Computed values

gadolinium zirconium oxide Gd4Zr3O12 in P1 | DFT (r2SCAN) | electron effective mass: 3.10 m0
potassium cadmium bromide K2Cd3Br8 in C2/m | r²SCAN+rVV10 | electron effective mass: 0.39 m0
K2CdI2F2 in I4/mmm | r²SCAN+rVV10 | electron effective mass: 0.45 m0
Rb4NaTl3Br8 in R-3m | r²SCAN+rVV10 | electron effective mass: 0.53 m0
C28H28N2NiO2S4 in P-1 | r²SCAN+rVV10 | electron effective mass: 11.00 m0
AgTeS in P1 | r²SCAN+rVV10 | electron effective mass: 0.27 m0
C12H12IN3O in P-1 | r²SCAN+rVV10 | electron effective mass: 4.30 m0
C8H6N4 in P-1 | r²SCAN+rVV10 | electron effective mass: 14.00 m0
WZ aluminum arsenide | DFT (r2SCAN) | electron effective mass: 0.32 m0; vs measured: AlAs (F-43m): electron mass = 0.71 m_e (density-of-states, X minimum)
Na8Sb2Se in Immm | r²SCAN+rVV10 | electron effective mass: 0.15 m0
rubidium nickel hydride Rb3NiH5 in P4/mbm | DFT (r2SCAN) | electron effective mass: 1.30 m0
magnesium nickel plutonium oxide MgNiPuO6 in C2/c | r²SCAN+U | electron effective mass: 3.90 m0
KSmSeS in R3m | r²SCAN+rVV10 | electron effective mass: 0.54 m0
palladium diphosphide in C2/c | DFT (r2SCAN) | electron effective mass: 0.21 m0
sodium strontium phosphide Na4Sr3P4 in Immm | DFT (r2SCAN) | electron effective mass: 0.61 m0
Zn2VIO7 in Pc | DFT (r2SCAN) | electron effective mass: 2.70 m0
calcium lead selenide CaPbSe2 in P4/mmm | r²SCAN+rVV10 | electron effective mass: 0.16 m0
potassium sodium copper fluoride K3NaCu2F9 in P-3m1 | DFT (r2SCAN) | electron effective mass: 21.00 m0
barium beryllium protactinium sulfide Ba2BePaS5 in P2_1 | r²SCAN+rVV10 | electron effective mass: 0.77 m0
yttrium manganese sulfide Y2MnS4 in Cmc2_1 | DFT (r2SCAN) | electron effective mass: 0.60 m0
gold scandium oxide AuScO2 in R-3m | DFT (r2SCAN) | electron effective mass: 0.64 m0
Mn3OF5 in C2/m | r²SCAN+U | electron effective mass: 5.70 m0
potassium samarium iridium oxide K2Sm2IrO7 in R-3c | DFT (r2SCAN) | electron effective mass: 4.80 m0
GdGePO in R-3m | r²SCAN+rVV10 | electron effective mass: 0.43 m0
Ca3O2(SO4) in Cmc2_1 | DFT (r2SCAN) | electron effective mass: 0.55 m0
La2NSeF in C2/m | DFT (r2SCAN) | electron effective mass: 1.50 m0
C28H38Cl2Cu2N2P2PtS2 in P-1 | r²SCAN+rVV10 | electron effective mass: 2.90 m0
CdZnTeSe in R3m | r²SCAN+rVV10 | electron effective mass: 0.11 m0
thallium nickel fluoride Tl2Ni3F8 in C2/m | r²SCAN+U | electron effective mass: 1.30 m0
mercury phosphide HgP2 in P4_32_12 | DFT (r2SCAN) | electron effective mass: 0.25 m0
SnO2 in Pnma | DFT (r2SCAN) | electron effective mass: 0.28 m0; vs measured: SnO2 (P42/mnm): electron mass = 0.3 m_e (density-of-states)
Cu(BF4)F in P4/n | DFT (r2SCAN) | electron effective mass: 11.00 m0